r2SCAN+D3(BJ)-ATM gives Zr_Hf in Hf2CSn [R-3m, rhombohedral] (1 out of 14) (remark: doubtful: it includes the strain energy of another functional's geometry) a substitution energy of -0.13 eV.
r2SCAN predicts that Li2MgGeS4 [I-4] has a lattice constant a of 5.627 Å and a lattice constant c of 10.57 Å.
HSE12s predicts that a (110)-oriented slab of Mn2CoZn (~8 Å thick) (remark: doubtful) has a work function of 4.18 eV.
r2SCAN predicts that PbB2Se4 [I422, tetragonal] has a calculated smallest direct gap of 2.279 eV.
r2SCAN gives the (10-10) surface plane of ZrAgAl [P-62m, hexagonal] (17.6 Å thick) a work function of 3.70 eV.
LDA predicts that Ca2Ag2Al3Ga3 [C2] (remark: doubtful: it includes the strain energy of another functional's geometry) has a formation energy of -0.41 eV/atom.
LDA gives the (111) surface plane of V [Im-3m, cubic] (7.7 Å thick) a density of states within about 0.2 eV of the Fermi level of 1.504 states/eV per atom.
r2SCAN predicts that Hg_Au in Mg3Au2Zn [P4/mmm, tetragonal] (1 out of 16) has a lattice constant a of 3.334 Å, a lattice constant c of 9.487 Å, a mean distance from the doped site to its 14 nearest neighbours of 3.058 Å and a change in volume per atom of 0.728 %.
r2SCAN predicts that Ti2NbPd [P4/mmm] has a density of states within about 0.4 eV of the Fermi level of 0.943 states/eV per atom.
HSE06 gives Rb2Cd2OSe2 [C2/m, monoclinic] a calculated widest gap near the Fermi level of 2.409 eV and a calculated gap between filled and empty levels of 2.409 eV.
r2SCAN+SOC predicts that the (10-10) surface plane of Sc3Pt3CuGe2 [P-62m, hexagonal] (17.0 Å thick) has a work function of 3.94 eV.
HSE06 predicts that the (001) surface plane of ZrInSn [Cmcm, orthorhombic] (8.3 Å thick) has a work function of 4.03 eV.
HSE06 gives neutral Pd_Se (3-fold site) in a sheet of Pd2Se3 (supercell of 20 atoms, under palladium-rich conditions) (remark: doubtful: it includes the strain energy of another functional's geometry) a formation energy of 1.06 eV.
HSE06 predicts that the (110) surface plane of PdAgZn2 [Fm-3m, cubic] (8.7 Å thick) has a calculated band gap of 0.00 eV.
vdW-DF3-opt1 predicts that neutral Sn_Ti in Zr3TiC2Sn2 [P3m1, trigonal] (32 atoms per supercell) has a density of states within about 0.4 eV of the Fermi level of 0.429 states/eV per atom.
PBEsol gives the (110) surface plane of TaRh4Al5 [P4/mmm, tetragonal] (4.2 Å thick) (remark: doubtful) a density of states within about 0.2 eV of the Fermi level of 0.532 states/eV per atom.
HSE06+D3(BJ) gives W_V (next to 6 S) in MoVS3Se [P3m1, trigonal] (1 out of 6) (remark: doubtful) a net spin moment of the cell of 4.719 μB.
HSE06 predicts that Co2PtAl3 [P2/m] has a volume of 12.3 Å³/atom.
PBEsol gives the (11-20) surface plane of V4ZnGeC2 [P-6m2, hexagonal] (4.4 Å thick) a surface energy of 2.75 J/m2.
GW (G₀W₀@r2SCAN) gives In2SiO5 [P-1, triclinic] a calculated widest gap near the Fermi level of 4.387 eV and a calculated gap between filled and empty levels of 4.387 eV.
MACE-MPA-0 (machine-learned potential) gives the (10-10) surface plane of HfNb2C3 [P-3m1, trigonal] (11.0 Å thick) a surface energy of 3.12 J/m2.
HSEsol predicts that the (110) surface plane of MnCoGa [I4mm, tetragonal] (8.3 Å thick) (remark: doubtful: it includes the strain energy of another functional's geometry) has a surface energy of 1.64 J/m2.
r2SCAN predicts that the (100) surface plane of In3Ga2PSb4 [Imm2, orthorhombic] (8.8 Å thick) has a surface energy of 0.43 J/m2.
LDA gives the (001) surface plane of Mg2Sc2Zr [I4/mmm, tetragonal] (11.0 Å thick) (remark: doubtful: it includes the strain energy of another functional's geometry) a surface energy of 0.77 J/m2.